First-principles data

Formula	Symmetry	System	Functional	Result
SnGe3Si8	P3m1	-	GFN1-xTB (tight binding)	lowest optical-branch frequency at the BZ center (negative for an imaginary mode) 33.05 cm-1
1T-hafnium(IV) selenide	P-3m1	+1.6% biaxial strain in the (0001) plane	PBE+D3(BJ)	lowest optical-branch frequency at the BZ center (negative for an imaginary mode) 94.72 cm-1
TaZnNdPbO6	F-43m	-	SevenNet-l3i5 (machine-learned potential)	lowest optical-branch frequency at the BZ center (negative for an imaginary mode) -240.7 cm-1
HfSiGe2	P-4m2	-	PBEsol	lowest optical-branch frequency at the BZ center (negative for an imaginary mode) -36.62 cm-1
Sn2Si3Ge5	I-4m2	-	GFN1-xTB (tight binding)	lowest optical-branch frequency at the BZ center (negative for an imaginary mode) 34.30 cm-1
4H-germanium	-	-2.4% biaxial strain in the (0001) plane	PET-OMat-S (machine-learned potential)	lowest optical-branch frequency at the BZ center (negative for an imaginary mode) 46.69 cm-1
Na4AsBr	I4/mmm	-2% biaxial strain in the (001) plane	PBE	lowest optical-branch frequency at the BZ center (negative for an imaginary mode) 10.80 cm-1
magnesium germanium nitride	P3m1	-	PBE	lowest optical-branch frequency at the BZ center (negative for an imaginary mode) 157.2 cm-1
SnGeO4	Cmmm	-	TPSS	lowest optical-branch frequency at the BZ center (negative for an imaginary mode) 115.7 cm-1
AuCaAs	P63/mmc	-1% biaxial strain in the (10-10) plane	PET-OMat-S (machine-learned potential)	lowest optical-branch frequency at the BZ center (negative for an imaginary mode) -30.58 cm-1
Tl3SbO3	R3m	-	PBEsol	lowest optical-branch frequency at the BZ center (negative for an imaginary mode) 20.16 cm-1; average high-frequency dielectric constant 8.512; orientationally averaged refractive index in the long-wavelength limit 2.918
ZnCdTe2	P3m1	-2% uniaxial strain along [11-20]	bond-order (force field)	lowest optical-branch frequency at the BZ center (negative for an imaginary mode) 61.20 cm-1
Cd3MgZn2O6	P31m	+0.5% uniaxial strain along [11-20]	MACE-MPA-0 (machine-learned potential)	lowest optical-branch frequency at the BZ center (negative for an imaginary mode) 71.76 cm-1
HfSSe	R3m	on the lattice of MoSSe	PBE+D3(BJ)	lowest optical-branch frequency at the BZ center (negative for an imaginary mode) 77.72 cm-1
PtIn2	Fm-3m	-	r²SCAN	lowest optical-branch frequency at the BZ center (negative for an imaginary mode) 136.4 cm-1
VZrHfO6	P3m1	-	CHGNet 0.3.0 (machine-learned potential)	lowest optical-branch frequency at the BZ center (negative for an imaginary mode) -189.2 cm-1